First-principles data

Calculations on CsRbMgI4 (I4mm, No. 107) with DFT-r2SCAN (remark: doubtful: two programs disagree under PBEsol) yield a m_h* (harmonic average over directions) of 1.174 mₑ, a polycrystalline Poisson's ratio ν (Hill average) of 0.320, a speed of sound (shear waves, polycrystal) of 1.176 km s⁻¹ and a Debye temperature (elastic) of 109.9 K.